[r²SCAN] Ca₂Rh₃ZnGa₄ in P4̄m2, No. 115: shear modulus μ = 20.7 GPa, modulus of elasticity in tension = 58.0 GPa, Poisson ratio = 0.40, ρ = 6.73 g/cm³, modulus of hydrostatic compression = 95.1 GPa, universal elastic anisotropy index = 1.6
[r²SCAN] La₄Pt₂In₅ in P2/m, No. 10: shear modulus μ = 24.6 GPa, modulus of elasticity in tension = 64.8 GPa, Poisson ratio = 0.32, ρ = 8.30 g/cm³, modulus of hydrostatic compression = 58.4 GPa, universal elastic anisotropy index = 0.84
[r²SCAN] V₄SiSe₈ in F4̄3m, No. 216: shear modulus μ = 39.1 GPa, modulus of elasticity in tension = 95.4 GPa, Poisson ratio = 0.22, ρ = 5.32 g/cm³, modulus of hydrostatic compression = 56.6 GPa, universal elastic anisotropy index = 0.12
[r²SCAN] YbMnSi in Pnma, No. 62: shear modulus μ = 51.5 GPa, modulus of elasticity in tension = 123 GPa, Poisson ratio = 0.20, ρ = 7.41 g/cm³, modulus of hydrostatic compression = 67.2 GPa, universal elastic anisotropy index = 0.54